DFT results

## hexagonal perovskite barium nickelate, -3% uniaxial strain along [0001], other dimensions held
HISS+SOC results
calculated Eg^dir: 3.873 eV
strain energy Es: 12.06 meV atom⁻¹
tension-positive uniaxial stress: -10.18 GPa

## Be2Mg2SeTe3 (space group P-4m2)
HSE06 results
calculated Eg^dir: 2.767 eV

## Mg2NaCsAs2 (space group P4mm), on the lattice of CsNaMg2P2
M05-2X results
calculated Eg^dir: 3.587 eV

## Rb2Sc2F4Br3Cl (space group I4mm), -1.5% biaxial strain in the (001) plane
HSE06 results
calculated Eg^dir: 5.183 eV

## Hg3SSe2 (space group I-4m2), on the lattice of Cd3SSe2
r2SCAN0 results
remark: doubtful: the run may have ended in a false, metastable or unconverged electronic or spin state
calculated Eg^dir: 0.195 eV

## PdBaO3 (space group P6_322)
SCAN+rVV10 results
calculated Eg^dir: 2.211 eV

## Mg2Zn4SeTe5 (space group P3m1)
PBEsol results
calculated Eg^dir: 0.759 eV

## NiPtO4 (space group C2/m)
HSE06+D3(BJ) results
calculated Eg^dir: 1.501 eV

## PbZnCu2Se4 (space group I-4)
HISS results
remark: doubtful
calculated Eg^dir: 0.553 eV

## ZrSe3 (space group P21/m), +3% biaxial strain in the (001) plane, other dimensions held
HSE03+SOC results
calculated Eg^dir: 1.341 eV

## HfZrO4 (space group I-4m2), +1.5% biaxial strain in the (001) plane, other dimensions held
DD-r2SCANH results
calculated Eg^dir: 6.770 eV

## LiKO (space group Cmce)
evGW0@r2SCAN results
calculated Eg^dir: 5.068 eV

## GaIn2F5 (space group I4mm), +1% uniaxial strain along [110]
HSE06 results
calculated Eg^dir: 3.500 eV

## GaAgGeO4 (space group I-4)
TPSS results
calculated Eg^dir: 1.516 eV

## ordered Sc0.625Al0.375N (space group Pmmm)
evGW@r2SCAN results
calculated Eg^dir: 1.649 eV

## PbRaSe2 (space group R-3m)
optB88-vdW results
calculated Eg^dir: 1.525 eV